Simulation summary

crystal & space group & system & method & remark & ρ0λ along c [10⁻¹⁶ Ω m²] \\
\hline
ScZrN & P6̄m2 & - & DFT (r2SCAN) & - & 55.48 \\
SrMgCu₂Ge₂ & P3̄m1 & with the lattice vectors of SrMgZn₂Ge₂ & DFT (r2SCAN) & - & 18.83 \\
lanthanum digermanide & I4₁/amd & with the lattice vectors of LaSi₂ & DFT (PBEsol) & - & 12.88 \\
SrAu₂Si₂ & I4/mmm & - & DFT (PBEsol) & - & 11.95 \\
AlGa & R-3m & - & DFT (r2SCAN) & doubtful & 5.044 \\
ZrNi₂Cu₃ & P6/mmm & - & SOGGA & - & 7.635 \\
TaMo₂W₃ & P4/mmm & with the lattice vectors of TaNb₂W₃ & DFT (PBEsol) & - & 9.183 \\
CaSn₄ & I4/mmm & - & DFT (r2SCAN) & - & 11.03 \\
YTiNbIr₂ & I4̄m2 & - & DFT (r2SCAN) & - & 17.01 \\
AgIn₃ & P4/mmm & - & DFT (PBEsol) & - & 11.93 \\
Zr₄Mo & I4/m & with the lattice vectors of Ti₄Mo & DFT (r2SCAN) & - & 5.195 \\
SrGe3Si & I4mm & - & DFT (r2SCAN) & doubtful: two programs disagree under PBEsol & 57.35 \\
ScRh₃B₂ & P6/mmm & - & DFT (r2SCAN) & - & 6.343 \\
Cu2AuSn2 & P3m1 & - & DFT (PBEsol) & - & 12.74 \\
IrB4 & R-3m & on the lattice of NiB4 & DFT (PBEsol) & - & 9.462 \\
BaRh₂As & R3̄m & with the lattice vectors of BaRh₂Sb & DFT (r2SCAN) & doubtful & 308.3 \\
Cu₅Ge & R32 & - & DFT (PBEsol) & - & 11.65 \\
SrMg3Cu2 & P6/mmm & - & DFT (r2SCAN) & - & 8.327 \\
LaCuGe₂Si & I4mm & - & DFT (r2SCAN) & - & 43.82 \\
W₂Cu₃Zn & P4/mmm & with the lattice vectors of W₂Ir₃Zn & DFT (PBEsol) & - & 22.92 \\
Zr₄AlSn & I422 & - & DFT (r2SCAN) & - & 17.58 \\
TiSnTe & P4/nmm & - & DFT (PBEsol) & doubtful: two programs disagree under PBEsol & 185.6 \\
Hf₂TiC₃ & I4/mmm & with the lattice vectors of Hf₂ZrC₃ & DFT (PBEsol) & - & 28.01 \\
Zr3In2Si & P4/mmm & on the lattice of Zr3In2Al & DFT (r2SCAN) & - & 62.52 \\